Compound; Method; Remark; Result
Cr on Zr's site in free-standing monolayer 1T-ZrS2; hybrid DFT (HSE06); "depends on the cell's size; a hybrid suits the metal reservoir poorly; a lower bound, as the guest's own compounds aren't counted; not checked against measurements"; "E^f(q = 0) at the Zr-rich limit, Cr chemical potential set by bulk bcc Cr 4.11 eV; E^f(q = 0) at the S-rich limit, Cr chemical potential set by bulk bcc Cr -1.18 eV"
Ta on Mo's site in free-standing monolayer MoS2 (2H) under 4% biaxial tension; hybrid DFT (HSE06); not checked against measurements; neutral formation energy from bcc Ta and bcc Mo -0.96 eV
Zr on Mo's site in free-standing monolayer 2H-MoTe2; hybrid DFT (HSE06); not checked against measurements; neutral-state formation energy with hcp zirconium and body-centred cubic molybdenum as the reference phases -1.03 eV
free-standing GaS monolayer with an S adatom; r2SCAN+rVV10; "the same atoms are lower as another defect; not checked against measurements"; "E_f (q = 0) vs. α-S 1.51 eV; neutral defect formation energy (Ga-rich) 2.97 eV; neutral defect formation energy (S-rich) 1.51 eV"
substitutional point defect Sb_N in an unsupported h-BN monolayer; rev-vdW-DF2; "depends on the cell's size; a lower bound, as the guest's own compounds aren't counted; not checked against measurements"; "ΔHf(q = 0), B-rich, Sb referenced to its elemental solid 3.65 eV; ΔHf(q = 0), N-rich, Sb referenced to its elemental solid 6.20 eV"
substitutional Sn on the Hf site in freestanding 1T-HfSe2 monolayer; hybrid DFT (HSE06); not checked against measurements; formation energy when neutral (from α-Sn and hcp Hf) 3.88 eV
N_Se point defect in suspended monolayer InSe; rev-vdW-DF2; "a lower bound, as the guest's own compounds aren't counted; not checked against measurements"; "neutral defect formation energy (In-rich, N from N2 gas) 1.86 eV; neutral defect formation energy (Se-rich, N from N2 gas) 2.75 eV"
intralayer Cl interstitial in free-standing monolayer BiOCl; rev-vdW-DF2; "the same atoms are lower as another defect; not checked against measurements"; E^f[D^0] with Cl2(g) as the reservoir 4.63 eV